First-principles data

substitutional N on the O site in amorphous Ga-Zn-O (Ga:Zn = 1:5), mean of the values at the individual sites by HSE06 (relaxed in HSE06) (remark: a learned potential made the glass; not checked against measurements, and a related check on crystals missed) → effective correlation energy U 0.29 eV
extra carbon atom in an interstitial position near the SiO2/SiC(11-20) boundary (4H polytype), 0.9 Å into the amorphous SiO2 from interface 1, bonded to 1 C + 1 O at charge +2, bonded to 1 O at charge -2 by HISS (remark: one site in one model; includes a wider rearrangement of the stack; the defect moves or rebonds away from this site; the same calculation in HSE06 missed its lab check) → effective correlation energy U (charge +1) -1.22 eV
self-trapped hole center in the peroxide configuration (q = +2) in a low-density (5.53 g/cm³) a-InGaZnO4 model, within a few Å of a VBM O site, initial bond lengths: O–Ga 1.84 Å, O–Zn 1.87 and 1.91 Å by HISS (remark: a learned potential made the glass; not checked against measurements, and a related check on crystals missed; a single hole may be bound too weakly; one site in one model) → effective correlation energy U -0.42 eV
an O vacancy near the interface of Al2O3 on GaN(0001), 1.7 Å into the amorphous Al2O3 from interface 2, the N face, (000-1), of GaN against Al2O3, at a site bonded to 3 Al by TASK (remark: one site in one model; the defect moves or rebonds away from this site; a lower structure may be missing; the same calculation in HSE06 missed its lab check) → effective correlation energy U (charge +1) -1.53 eV
interstitial O in amorphous In-Ga-Zn-O with an In:Ga:Zn atomic ratio of 3:1:2, mean of the values at the individual sites by HSE06 (relaxed in HSE06) (remark: a learned potential made the glass; not checked against measurements, and a related check on crystals missed) → effective correlation energy U -0.90 eV
interstitial-type H defect near the interface of a monoclinic HfO2(001) layer on non-crystalline SiO2, 2.3 Å deep in monoclinic HfO2 as measured from interface 2, binding 1 O when charged +1 and 2 Hf when charged -1 by DFT (r2SCAN) (remark: one site in one model; its depth differs with its charge; the same calculation in HSE06 missed its lab check) → effective correlation energy U (charge 0) -3.90 eV
an interstitial O2 molecule in amorphous In-Zn oxide (In:Zn = 1:3), at a site beside a void where it rests at charge 0 as a triplet O2 molecule, with O bonded to no metal, and O bonded to Zn at 2.30 Å by hybrid DFT (HSE06) (remark: a learned potential made the glass; not checked against measurements, and a related check on crystals missed; one site in one model) → effective correlation energy U 0.26 eV
interstitial H near the interface of Si3N4 on the polar faces of Al0.25Ga0.75N, N-face Al0.25Ga0.75N(000-1)/a-Si3N4 interface 2, 5.4 Å inside the Si3N4, first shell of 1 N for defect charge +1 and 1 Si for -1 by TASK (remark: one site in one model; includes a wider rearrangement of the stack; not converged with the cell's size; the same calculation in HSE06 missed its lab check) → effective correlation energy U (charge 0) -2.44 eV
substitutional N on the O site in amorphous In-Zn-O (In:Zn = 1:1), O site coordinated by two Zn (1.95, 2.08 Å) and two In (2.07, 2.14 Å) in the pristine host by DFT (r2SCAN) (remark: a learned potential made the glass; not checked against measurements, and a related check on crystals missed; a single hole may be bound too weakly; one site in one model) → effective correlation energy U 0.24 eV
interstitial O in amorphous Ga-Zn oxide (Ga:Zn = 5:1), at a site where it rests at charge 0 as a peroxide ion, with O bonded to Ga at 2.06 Å, Ga at 2.07 Å, and O bonded to Ga at 1.93 Å, Ga at 2.06 Å by hybrid DFT (HSE06) (remark: a learned potential made the glass; not checked against measurements, and a related check on crystals missed; a single hole may be bound too weakly; one site in one model) → effective correlation energy U -1.18 eV
an interstitial O2 molecule in amorphous In-Ga-Zn oxide (In:Ga:Zn = 2:3:1), mean over sites beside voids by hybrid DFT (HSE06) (remark: a learned potential made the glass; not checked against measurements, and a related check on crystals missed) → effective correlation energy U -0.14 eV
interstitial O2 in an amorphous In–Ga–Zn oxide with atomic ratio In:Ga:Zn = 2:1:2, site bordering a void, molecular O2 with S = 1 for q = 0, O–Zn bond length 2.45 Å, other O without metal bonds by hybrid DFT (HSE06) (remark: a learned potential made the glass; not checked against measurements, and a related check on crystals missed; one site in one model; includes a lasting rearrangement of the glass) → effective correlation energy U 0.41 eV
interstitial oxygen in amorphous indium zinc oxide (In:Zn = 1:2), at a site where it rests at charge 0 as a peroxide ion, with O bonded to Zn at 1.97 Å, In at 2.09 Å, and O bonded to Zn at 2.06 Å, Zn at 2.12 Å, Zn at 2.18 Å by hybrid DFT (HSE06) (remark: a learned potential made the glass; not checked against measurements, and a related check on crystals missed; a single hole may be bound too weakly; one site in one model; a lower form of another sort isn't counted) → effective correlation energy U -0.59 eV
interstitial hydrogen near the interface between amorphous ZrO2 and the underlying amorphous SiO2, amorphous SiO2 layer, 1.3 Å away from interface 1, bonded to 1 oxygen when the charge is +1 and to 1 silicon when it is -1 by hybrid DFT (HSE06) (remark: one site in one model; the H stays a proton, with its electrons on the stack's own atoms; its depth differs with its charge; this method missed its lab check) → effective correlation energy U (charge 0) -2.97 eV
O vacancy near the amorphous HfO2/amorphous InGaZn4O7 interface, 3.1 Å from interface 2 in a-HfO2, coordinated by 3 Hf and 1 Zn by hybrid DFT (HSE06) (remark: one site in one model; a nearby site is lower; a lower state of another sort isn't counted; not converged with the cell's size; a lower structure may be missing; this method missed its lab check) → effective correlation energy U (charge +1) -0.43 eV
nitrogen-on-oxygen substitutional defect in amorphous indium-gallium-zinc oxide (In:Ga:Zn molar ratio of 1:2:1), oxygen site, original nearest neighbors: Ga 1.86 Å, In 2.06 Å, In 2.16 Å by HISS (remark: a learned potential made the glass; not checked against measurements, and a related check on crystals missed; a single hole may be bound too weakly; one site in one model; may include the glass's own relaxation) → effective correlation energy U 0.80 eV
interstitial H near the SiO2/Si0.75Ge0.25(001) interface, with the Si0.75Ge0.25 strained to Si, amorphous SiO2 layer, 1.9 Å away from interface 2, bonded to 1 oxygen when the charge is +1 and to 1 silicon when it is -1 by DFT (r2SCAN) (remark: one site in one model; a lower state of another sort isn't counted; the H stays a proton, with its electrons on the stack's own atoms; its depth differs with its charge; the same calculation in HSE06 missed its lab check) → effective correlation energy U (charge 0) -0.37 eV
interstitially incorporated O2 molecule in amorphous indium-gallium oxide (In:Ga molar ratio of 2:1), site bordering a void, molecular O2 with S = 1 for q = 0, O–In bond length 2.62 Å, other O without metal bonds by DD-PBE0 (remark: a learned potential made the glass; not checked against measurements, and a related check on crystals missed; one site in one model) → effective correlation energy U 0.34 eV
an O vacancy near the interface of amorphous HfO2 on amorphous In3GaZn2O8, 0.4 Å into the amorphous HfO2 from interface 1, at a site bonded to 2 Hf + 1 In + 1 Zn by DFT (r2SCAN) (remark: one site in one model; includes a wider rearrangement of the stack; not converged with the cell's size; a lower structure may be missing; the same calculation in HSE06 missed its lab check) → effective correlation energy U (charge +1) -0.66 eV
interstitial H atom near the interface of a SiO2 layer on Si(110), depth 7.7 Å in Si (interface 1), bonded to 2 Si in charge state +1 and to 1 Si in charge state -1 by DFT (r2SCAN) (remark: one site in one model; the same calculation in HSE06 missed its lab check) → effective correlation energy U (charge 0) -0.18 eV
interstitial H near the interface of amorphous HfO2 on monolayer MoS2, 0.3 Å into the monolayer MoS2 from interface 1, bonded to 1 O at charge +1, bonded to 1 Hf at charge -1 by r2SCAN+rVV10 (remark: one site in one model; its depth differs with its charge; the same calculation in HSE06 missed its lab check) → effective correlation energy U (charge 0) -2.65 eV
substitutional N on the O site in amorphous In-Ga-O (In:Ga = 1:5), at the oxygen site bound to gallium at 1.87 and 1.89 Å and to indium at 2.13 Å before defect formation by hybrid DFT (HSE06) (remark: a learned potential made the glass; not checked against measurements, and a related check on crystals missed; a single hole may be bound too weakly; one site in one model) → effective correlation energy U -0.26 eV
interstitial oxygen near the interface between amorphous Al2O3 and the underlying amorphous InGaZnO4, 0.5 Å inside a-InGaZnO4 from interface 1, coordinated by 1 O (q = +2) or by 2 Ga and 1 Zn (q = -2) by HISS (remark: one site in one model; includes a wider rearrangement of the stack; the defect moves or rebonds away from this site; not converged with the cell's size; the same calculation in HSE06 missed its lab check) → effective correlation energy U (charge -1) -0.90 eV
interstitially incorporated O2 molecule in amorphous indium-gallium oxide (In:Ga molar ratio of 3:1), cavity-adjacent position occupied in the 0 charge state by spin-triplet O2, both O atoms uncoordinated by metal by HISS (remark: a learned potential made the glass; not checked against measurements, and a related check on crystals missed; one site in one model) → effective correlation energy U 0.08 eV